According to phonons alone in PBEsol, at 300 K, Bi₃SnSb₆ in R3m has a 300 K mean free path of conduction electrons of 8.9 nm.
According to phonons alone in r²SCAN, at 300 K, NbW3C3N in Pmm2 has a 300 K mean free path of conduction electrons of 24.1 nm.
At the phonons alone in PBEsol, at 300 K level, CoNi3Si8 in C2/m shows a 300 K mean free path of conduction electrons of 23.2 nm.
According to phonons alone in PBEsol, at 300 K, Zn₃Be₅Ni₆ in P4/mmm has a 300 K mean free path of conduction electrons of 17.8 nm.
At the phonons alone in PBEsol, at 300 K level, Ni₂Nb₅B₅ in Cmcm shows a 300 K mean free path of conduction electrons of 7.3 nm.
At the phonons alone in PBEsol, at 300 K level, HfSiTe in P4/nmm (remark: relaxed again to a c axis 8% shorter than its try's) shows a 300 K mean free path of conduction electrons of 18.5 nm.
According to phonons alone in PBEsol, at 300 K, MoV₃N₄ in P6̄m2 has a 300 K mean free path of conduction electrons of 17.6 nm.
According to phonons alone in PBEsol, at 300 K, AuPt₂CaB in P4mm has a 300 K mean free path of conduction electrons of 34.1 nm.
At the phonons alone in PBEsol, at 300 K level, Y₃Se₂S in Immm shows a 300 K mean free path of conduction electrons of 4.6 nm.
According to phonons alone in PBEsol, at 300 K, Ti₃Sc₂YB₁₂ in P6/mmm has a 300 K mean free path of conduction electrons of 16.6 nm.
At the phonons alone in PBEsol, at 300 K level, TiMgB₄ in P6/mmm shows a 300 K mean free path of conduction electrons of 32.0 nm.
According to phonons alone in PBEsol, at 300 K, TiMgSc₂B₄N₂ in R3̄m has a 300 K mean free path of conduction electrons of 32.5 nm.
According to phonons alone in PBEsol, at 300 K, NiCaH₃ in Pm3̄m has a 300 K mean free path of conduction electrons of 55.5 nm.
According to phonons alone in r²SCAN, at 300 K, Ga₂Dy in P6/mmm has a 300 K mean free path of conduction electrons of 5.7 nm.
According to phonons alone in PBEsol, at 300 K, InRh₂P in Pmmn has a 300 K mean free path of conduction electrons of 10.8 nm.
At the phonons alone in r²SCAN, at 300 K level, CdHf₂N in P6₃/mmc shows a 300 K mean free path of conduction electrons of 7.8 nm.
At the phonons alone in PBEsol, at 300 K level, Zr₃C₂N in P3̄m1 shows a 300 K mean free path of conduction electrons of 14.0 nm.